Calculations on H interstitial near the Si(001) interface with Si2N2O (8.4 Å into the Si from interface 1, bonded to 2 Si at charge +1, bonded to 1 Si at charge -1) with DFT-HSE06 (remark: one site in one model; shallow levels aren't counted) yield a charge state of lowest formation energy with E_F at the silicon valence band edge of 1 e and a stable charge state with the Fermi level at the conduction band minimum of Si of -1 e.